LAK on r2SCAN geometries run on amorphous In-Zn oxide (In:Zn = 1:3), O atom (bonded to 2 In and 2 Zn; 2.91 Å from the defect) at an O vacancy holding two H (charge 0; as two H on metals; the missing O was bonded to 2 In and 2 Zn; nearest metals Zn at 1.9 Å, Zn at 2.3 Å, In at 2.4 Å, In at 2.6 Å and Zn at 2.7 Å) (remark: such values missed their lab check; a learned potential made the glass; includes a lasting rearrangement of the glass) finished: ¹⁷O quadrupole coupling constant (C_Q) = 1.45 MHz
rev-vdW-DF2//r2SCAN+rVV10 run on H-terminated Si(100)-(2×1) with one H per dimer atom, reaction Si-H* + SiMe3Cl → Si-SiMe3* + HCl (ligand exchange on a hydrogen-ended surface), surface cell area 1.18 nm² (remark: not checked against measurements) finished: reactant adsorption energy (negative if bound) = -0.31 eV, ΔE_rxn from the separated reactants to the separated products = 0.73 eV, E(adsorbed products) − E(separated reactants), before desorption = 0.75 eV, E_des (product) = -0.02 eV
PBE0-D3(BJ) run on gas-phase reaction BF3(thf) → BF3 + THF, thf: tetrahydrofuran (remark: this method missed its lab check) finished: bond dissociation enthalpy (BDE) at 298 K = 65.7 kJ/mol, ΔS_rxn at 298 K and 1 bar = 164 J/(mol K)
HSE06 run on bixbyite In2O3 in Ia-3, no. 206, Si–N defect pair (Si_In–N_O), charge +3, spin 1/2, on the In site with 6 O at a mean 2.19 Å, about C1 symmetry, nucleus: In with 6 O at 2.12 to 2.31 Å, 3.21 Å from the atom with the most spin (remark: the isotropic part lacks core polarization) finished: Fermi contact hyperfine parameter a of ¹¹⁵In = 72.2 MHz, anisotropic ¹¹⁵In hyperfine interaction constant b (A∥ = a + 2b) = 6.45 MHz
r2SCAN+rVV10 run on Mg-substituted wurtzite Al0.75Sc0.25N, 6.25% on cation sites, with 2.08% of N sites vacant to compensate, fully relaxed, single Al33Sc12Mg3N47 SQS finished: effective coordination number of N = 3.8, mean bond length around N = 1.934 Å
RPBE run on V_O near the interface of an amorphous Al2O3 layer on bixbyite In2O3(001), 2.4 Å into the bixbyite In2O3 from interface 1, total charge 0, reaction: the O vacancy + H2 → 2 H on its cations (remark: one path at one site in one model; the products have a lower arrangement; not checked against measurements) finished: energy change from the isolated neutral site and gaseous H2 to the final state = 1.44 eV
HSE06 on r2SCAN+rVV10 geometries run on magnesium-doped HfO2 in the polar Pca2_1 phase, Mg on 3.12% of cation sites with compensating V_O on 1.56% of O sites, film constrained in plane to the (111) net of the polar phase, biaxially strained by +3%, own lowest-energy orientation, alloy modeled by one Hf31MgO63 SQS (remark: not checked against measurements) finished: highest occupied level relative to that of the polar Pca2_1 film, aligned at the anions = 0.00 eV, ΔEC relative to the polar Pca21 film (aligned at the anions) = 0.00 eV
HSE06 ΔSCF on r2SCAN+rVV10 geometries run on bare amorphous InGaZnO4, surface O atom (bonded to Ga, Zn and In, and to Mo of the adsorbate; 1.9 Å below the adsorbate-free surface's top heavy atom) beside intact adsorbed MoO2Cl2, coverage 0.86 per nm² (remark: its lab check passed, but had no case like this; one small patch, and a learned potential made the glass; partly dissociated, with a bond stretched by over 18%; at best metastable, as a reacted form is lower) finished: O 1s core ionization energy (relative to the vacuum level of the surface with no adsorbate, calibrated using one experimental peak) = 536.38 eV, O 1s chemical shift referenced to the substrate's own O 1s line = 0.33 eV
r2SCAN ΔSCF on r2SCAN+rVV10 geometries run on Si-terminated bare CoSi2(111) surface (outermost trilayer Si-Co-Si), N atom (bonded to 2 H and N, and to Si of the surface) of intact adsorbed N2H4, coverage 0.91 × 10¹⁴ cm⁻² (remark: its lab check passed, but had no case like this) finished: Fermi-referenced N 1s XPS binding energy calibrated to a single measured peak = 401.47 eV
rev-vdW-DF2//r2SCAN+rVV10 run on clean m-HfO2(-111), reaction Hf(OiPr)3* + iPrOH(g) → Hf(OiPr)4* + H* (on O) at a top Hf atom (originally bonded to 6 O), surface unit cell of 1.31 nm² (remark: not checked against measurements; a state may be metastable; crowded by its periodic images; the last uptake includes an O atom's return to its site) finished: ΔE of ligand uptake = -1.06 eV
HSE06 on r2SCAN geometries run on amorphous Ga-Zn-O with Ga:Zn = 2:1, O atom (bonded to 2 Ga and 1 Zn at 1.82 to 1.95 Å), defect-free, melt-quenched sample 1 (remark: such values missed their lab check; a learned potential made the glass) finished: ¹⁷O quadrupole coupling constant (C_Q) = 4.38 MHz
transition-state theory on ωB97M-V//r2SCAN+rVV10 run on amorphous SiO2 with 4.1 OH per nm², HfCl4 adsorbed on a full inhibitor layer of trimethoxy(propyl)silane (bound by Si(nPr)(OMe)3 + H* → SiC5H13O2* + CH4O; 2.8 per nm²), 1.45 nm² cell (remark: not checked against measurements; one patch of a glass that a learned potential made; the slab has a lower form; with estimated vibrations) finished: activation energy of non-dissociative desorption at 250 °C (Arrhenius) = 1.07 eV, common logarithm of k_des in s⁻¹ for the molecularly adsorbed species leaving intact at 150 °C = 6.3, common logarithm of k_des in s⁻¹ for the molecularly adsorbed species leaving intact at 250 °C = 8.8, common logarithm of k_des in s⁻¹ for the molecularly adsorbed species leaving intact at 350 °C = 10.4